1. AlRuU in P-62m, neutral Al self-interstitial, 27-atom cell, from the pure elements: DFT-PBEsol (remark: doubtful: a label or description may not fit the structure that was computed) formation energy 0.56 eV
2. Zr4Hf3N7 in R3, neutral Zr monovacancy (site 1 of 2), 28-atom cell: DFT-r2SCAN mean radial displacement of the defect's first coordination shell (positive outward) 0.077 Å, maximum displacement of a host atom from its unrelaxed position 0.133 Å
3. HfNi2ZnAl4 in I4/mmm, Ti substituting for Hf, 1 in 4: DFT-PBEsol DOS within ~0.4 eV of EF 0.395 states/eV per atom
4. Bi3ScS6 in R-3, As-on-S substitution (site 2 of 2), 1 in 24: DFT-r2SCAN net spin magnetic moment per cell 1 μB, largest local spin magnetic moment μ_spin 0.402 μB
5. HfPt3La2Ge4 in P-4m2: SG4 (remark: doubtful: it includes the strain energy of another functional's geometry) E_form -0.99 eV atom⁻¹
6. IrNi3Si4 in R3, Mn substituting for Ni, 1 in 12: DFT-r2SCAN cell length a 6.403 Å, c lattice constant 7.885 Å, average nearest-neighbor distance at the 13-coordinate dopant site 2.589 Å, volume change per atom -0.179 %
7. V2MgO4 in Imma, Sb-on-Mg substitution, 1 in 4: DFT-r2SCAN DOS within ~0.4 eV of EF 0.301 states/eV per atom, spin polarization near EF 99.76 %, net spin magnetic moment per cell 17 μB, largest local spin magnetic moment μ_spin 1.908 μB
8. B2 AlRh in Pm-3m, Bi-on-Al substitution, 1 in 16: optB88-vdW (remark: doubtful: it includes the strain energy of another functional's geometry) ΔE_sub 4.86 eV